Calculated properties

HSE06 predicts that LaPtSi3 (I4mm, No. 107) (in the LaPtGe3 lattice) has a lowest zone-center optical phonon frequency (negative if imaginary) of 79.31 cm⁻¹. HSE06 predicts that Sr2ScNbO6 (Fm-3m, No. 225) (in the Sr2AlNbO6 lattice) has a theoretical E_gap of 4.51 eV. PBEsol predicts that HfZr3O (Pm-3m, No. 221) has a N(E) within ~0.2 eV of EF of 0.753 states/eV per atom, a Hill-averaged shear modulus GH of 72.09 GPa, a VRH Young's modulus of 184.7 GPa, a C11 of 218.7 GPa, a C12 of 101.8 GPa and a C44 of 82.91 GPa. r²SCAN predicts that TiPt4Al (Cmmm, No. 65) has a lowest zone-center optical phonon frequency (negative if imaginary) of 61.63 cm⁻¹. HISS gives HfPt2Cu (I4/mmm) a volume of 15.4 A^3/atom. PBEsol gives Hf2P2TeSe (Imm2, No. 44) a ΔEf of -1.01 eV per atom. DD-PBE0 predicts that Al5P2AsN2 (I-4m2) (at 3 GPa) has a theoretical minimum direct band gap of 2.552 eV. HSE06 predicts that Cr2Co (Fd-3m, No. 227) (biaxial ε∥ = -1.5%, (111) plane) has a lowest zone-center optical phonon frequency (negative if imaginary) of -244.8 cm⁻¹. WC predicts that Ca2Cu3 (Immm, No. 71) (remark: doubtful: it includes the strain energy of another functional's geometry) has a ΔEf of -0.07 eV per atom. LDA predicts that Zr2MoB6 (P6/mmm, No. 191) has a N(E) within ~0.2 eV of EF of 0.436 states/eV per atom. r²SCAN predicts that NaCO3 (R-3c, No. 167) has a volume of 12.4 A^3/atom. HSE06 gives Mg2CdN2 (C2/m, No. 12) a theoretical E_gap of 1.20 eV. GLLB-SC predicts that BeAl2Te3Se (P1) (+3% uniaxial strain along [100], other dimensions held) has a theoretical minimum direct band gap of 3.001 eV. r²SCAN predicts that B2NP (P-4m2) (+1.2% biaxial strain in the (110) plane) has an a-axis length of 2.914 angstrom, a c-axis length of 8.262 angstrom, a mass density of 3.153 g/cc, an average nearest-neighbor distance of 1.762 angstrom, a minimum distance from B to its nearest neighbors of 1.686 angstrom and a maximum first-shell bond length around boron of 1.899 angstrom. r²SCAN gives ZrTaNb2N4 (P4mm) a mass density of 9.679 g/cc, an average nearest-neighbor distance of 2.214 angstrom, an a-axis length of 3.113 angstrom, a c-axis length of 9.097 angstrom and a Zr-site bond length averaged over the 6 nearest neighbours of 2.246 angstrom. r2SCAN+D3(BJ) predicts that Zr3PtSe8 (P-3m1, No. 164) (P = 3 GPa) has a volume of 22.7 A^3/atom.